Computed values

r2SCAN meta-GGA gives barium tungstate in I4₁/amd, no. 141 a formation energy of -2.84 eV/atom. Experimentally, BaWO4 (I41/a) has a formation enthalpy of -407.7 kcal/mol (298 K).
MACE-MPA-0 (machine-learned potential) predicts that AlGa₂InO₆ in R3, no. 146 has a formation energy of -2.19 eV/atom.
DFT (PBEsol) predicts that Ba2WTeO8 in I-4 has a formation energy of -2.26 eV/atom.
PBE+D3 predicts that beta-Ge3N4 in P63/m (remark: doubtful: it includes the strain energy of another functional's geometry) has a formation energy of -0.04 eV/atom. As measured, Ge3N4 (phase not stated) has a formation enthalpy of -15.1 kcal/mol (298 K).